Computed values

[harmonic transition-state theory on RPBE//rev-vdW-DF2] *CH3CH2I → *C2H5 + *I on CH2CHCHCH2*-precovered Ru(0001), 2.0 CH2CHCHCH2* nm⁻², simulation cell of 1.02 nm² in the surface plane (remark: the barrier may be too low, as DFT didn't follow the whole path; any barrier to entering the layer is left out): log10(reaction probability per collision from the gas) at 300 °C, site blocking by the layer ignored = -3.4
[harmonic transition-state theory on optB88-vdW//rev-vdW-DF2] surface reaction HCOOH(ads) → HCO(ads) + OH(ads) on C6H6-covered Mo(110) (1.7 C6H6 per nm²), simulation cell of 1.75 nm² in the surface plane (remark: the same calculation in rev-vdW-DF2 missed its lab check on clean surfaces' barriers; any barrier to entering the layer is left out): log10(reaction probability per collision from the gas) at 300 °C, site blocking by the layer ignored = 0.0